Simulation summary

formula  space group  system  theory  remark  result
MgSnZn4O6  P3  -  PBEsol  doubtful  directionally averaged hole effective mass (harmonic mean) 4.395 m₀
monoclinic Al2Ag2S3Te  C2  -  N12-SX  doubtful  directionally averaged hole effective mass (harmonic mean) 1.209 m₀
monoclinic Ag2Mn2AsS6  C2/m  spins ferromagnetic  PBEsol  -  volume 19.1 Å3/atom
orthorhombic GaPt3Y4  Pmm2  +2% biaxial strain in the (001) plane, other dimensions held  r2SCAN  -  average distance from each atom to its closest neighbor 2.894 Å; distance from gallium to the closest atom in its first coordination shell 2.775 Å; distance from Ga to its farthest first-shell neighbor 3.144 Å
rhombohedral Ge2S3H2  R-3  -1.5% biaxial strain in the (0001) plane  SevenNet-l3i5+D3(BJ) (machine-learned potential)  doubtful: it relaxed to a cell whose proportions differ from the given one's by over 8%  volume 19.5 Å3/atom
BaSnSb2O8  C2/m  -  HSE06  -  calculated minimum direct energy gap 3.714 eV
Cr3Au5  Cmmm  -  PBEsol  not the ground state  distance from Cr to its farthest first-shell neighbor 3.125 Å
cubic TlCaNaSi  F-43m  -  HSE06  -  calculated minimum direct energy gap 0.372 eV